When Ca₆InN₅ (#193) is calculated with r²SCAN, the mh* (ab plane) is 4.5 m0 and the hole effective mass along the c axis is 7.8 m0.
When C₄H₁₆Cl₆N₂Sn (#58) is calculated with r2SCAN+rVV10, the hole effective mass along the c axis is 0.93 m0 and the mh* (∥ a) is 47 m0.
When Ba₂ZnSb₂ (#36) is calculated with r2SCAN+rVV10, the mh* (∥ a) is 0.16 m0, the effective mass of holes in the b direction is 0.60 m0 and the hole effective mass along the c axis is 0.85 m0.
When Ga2Se2S (Cc) is calculated with r²SCAN, the effective mass of holes at 11° to the c-axis is 0.42 m0, the hole effective mass at 11° from the normal to the bc plane is 2.3 m0 and the effective mass of holes in the b direction is 6.1 m0.
When (N₂H₆)(C₂O₂N₈) (#2) is calculated with r2SCAN+rVV10, the mh* (18° from b) is 2.1 m0, the effective mass of holes at 10° to the c-axis is 5.7 m0 and the hole effective mass at 3° from the normal to the bc plane is 41 m0.
We ran r2SCAN+rVV10 on RbLa2CuSe3S (Cmcm) and found that its mh* (∥ a) is 1.8 m0, its hole effective mass along the c axis is 8.4 m0 and its effective mass of holes in the b direction is 27 m0.
When K₂Au₂SnS₄ (#2) is calculated with r2SCAN+rVV10, the hole effective mass at 9° from the normal to the bc plane is 0.70 m0, the mh* (8° from b) is 1.5 m0 and the m* of holes at 9° from the normal to (001) is 2.3 m0.
We ran r2SCAN+rVV10 on C₁₄H₁₆N₂O₄ (#7) and found that its effective mass of holes in the b direction is 8.1 m0.
When Rb4TiO4 (P-1) is calculated with r²SCAN, the mh* (10° from b) is 4.1 m0, the mh* at 17° from [11̄1] is 9.0 m0 and the mh* at 10° from [101̄] is 27 m0.
When CsH₂SI (#51) is calculated with r2SCAN+rVV10, the hole effective mass along the c axis is 0.89 m0, the effective mass of holes in the b direction is 1.3 m0 and the mh* (∥ a) is 15 m0.
We ran r²SCAN on RbNH₂SO₃ (#61) and found that its hole effective mass along the c axis is 7.2 m0, its mh* (∥ a) is 8.6 m0 and its effective mass of holes in the b direction is 11 m0.
When UHSI (#160) is calculated with r2SCAN+rVV10, the mh* (ab plane) is 4.5 m0.
We ran r²SCAN on Bi₃(TeO₆)(BO₃) (#173) and found that its mh* (ab plane) is 2.0 m0 and its hole effective mass along the c axis is 0.74 m0.
When LiCu2AsSe4 (I-42m) is calculated with r²SCAN, the mh* (ab plane) is 0.67 m0 and the hole effective mass along the c axis is 0.63 m0.
When Rb2MoO4 (Pnma) is calculated with r²SCAN, the effective mass of holes in the b direction is 6.2 m0, the mh* (∥ a) is 12 m0 and the hole effective mass along the c axis is 21 m0.
When (C₆H₁₀O₄N₂)Cl₂ (#2) is calculated with r2SCAN+rVV10, the mh* at 31° from [101] is 7.0 m0, the mh* at 3° from [101̄] is 11 m0 and the effective mass of holes at 3° to the ac-plane normal is 44 m0.
When BiMnFeAmO6 (P21) is calculated with r2SCAN+U, the hole effective mass at 2° from the a axis is 16 m0.
We ran r²SCAN on Sr₂CuO₂Cl (#166) and found that its mh* (ab plane) is 12 m0.
We ran r²SCAN on K2Ru(OH)6 (P-1) and found that its mh* (∥ a) is 3.6 m0 and its effective hole mass mh parallel to [011̄] is 47 m0.
We ran r2SCAN+U on Co₂HAsO₆ (#1) and found that its effective mass of holes at 11° to the c-axis is 6.1 m0, its mh* (15° from b) is 11 m0 and its hole effective mass at 7° from the normal to the bc plane is 25 m0.
We ran r²SCAN on Ca₃Cd₄ZnO₈ (#12) and found that its hole effective mass along the c axis is 0.65 m0, its effective mass of holes in the b direction is 0.92 m0 and its mh* normal to the bc plane is 12 m0.
We ran r²SCAN on Tl2PdF8 (C2/m) and found that its hole effective mass along the c axis is 2.1 m0 and its mh* normal to the bc plane is 36 m0.
When Cu₃As₄O₆F₆ (#8) is calculated with r²SCAN, the mh* (∥ a) is 2.2 m0, the hole effective mass perpendicular to the ab plane is 8.2 m0 and the effective mass of holes in the b direction is 9.1 m0.
When BaCuAs (#187) is calculated with r2SCAN+rVV10, the mh* (ab plane) is 0.20 m0 and the hole effective mass along the c axis is 1.1 m0.